First-principles data

r²SCAN ΔSCF on r²SCAN+rVV10 geometries predicts that an N atom (in C2H7NSi; bonded to 2 C and Si) of the adsorbed product of the step O-H* + O-SiH(NMe2)2* → (O)2SiH(NMe2)* + HNMe2 (earlier: SiH(NMe2)3 binds at O-H and loses NMe2 as HNMe2) on amorphous SiO<sub>2</sub> surface at a coverage of 4.1 OH per nm² (surface coverage 0.69 nm⁻²) (remark: not checked against measurements; one small patch, and a learned potential made the glass; the surface is metastable, as it has a lower form; the product may have lower forms) has a N 1s CLS (ref.: N bonded to 2 C and Si in SiH(NMe2)3 gas) of 0.62 eV, an initial-state contribution to the N 1s core-level shift relative to N bonded to 2 C and Si in gas-phase SiH(NMe2)3 of 1.04 eV and a final-state (screening) part of the N 1s shift (relative to N bonded to 2 C and Si in gaseous SiH(NMe2)3) of -0.42 eV.